At the r²SCAN+rVV10//rev-vdW-DF2 level, the reaction IrO(EtCp)* → IrO* + (EtCp)* on Ir(100) (remark: the same calculation in rev-vdW-DF2 missed its lab check; an adsorbate's ring lies on the surface, and has nearly left its metal) shows a barrier height from the adsorbed reactant to the transition state of 0.43 eV.
According to optB88-vdW//rev-vdW-DF2, the reaction Ru(hfac)2(CO)2* → Ru(hfac)(CO)2* + hfac* on Ru(0001) precovered with 3.8 CO per nm² (1.59 nm² cell, hfac: hexafluoroacetylacetonate) (remark: the same calculation in rev-vdW-DF2 missed its lab check on clean surfaces' barriers; a lower path may have been missed; DFT didn't follow the whole path; an earlier saddle may be higher) has a barrier height from the adsorbed reactant to the transition state of 0.59 eV and an apparent activation energy relative to the gas-phase reactant of -2.44 eV.
At the optB88-vdW//rev-vdW-DF2 level, the reaction SiH4* → SiH3* + H* on Mo(321) precovered with 10.8 F per nm² (1.11 nm² cell) (remark: the same calculation in rev-vdW-DF2 missed its lab check on clean surfaces' barriers; the layer rearranges into a higher form than its reference, and a lower one may exist; an adsorbed state may be short-lived; it may split as it lands; the saddle has no imaginary mode on a rigid slab) shows a barrier height from the adsorbed reactant to the transition state of 0.14 eV.
At the optB88-vdW//rev-vdW-DF2 level, HCHO* → CH2* + O* on Rh(111) already carrying 3.0 × 10¹⁴ PF3/cm² (1.01 nm² surface supercell) (remark: the same calculation in rev-vdW-DF2 missed its lab check on clean surfaces' barriers) shows a barrier height from the adsorbed reactant to the transition state of 1.06 eV, a reverse Ea relative to isolated adsorbed products of 1.19 eV and a change in transition-state energy from the clean surface, with both energies relative to the gas of -0.07 eV.
According to r²SCAN+rVV10//rev-vdW-DF2, the reaction Al(Me-amd)Cl* → AlCl* + Me-amd* on Al-terminated NiAl(100) (Me-amd: N,N'-dimethylacetamidinate) (remark: the same calculation in rev-vdW-DF2 missed its lab check) has a barrier height from the adsorbed reactant to the transition state of 0.76 eV.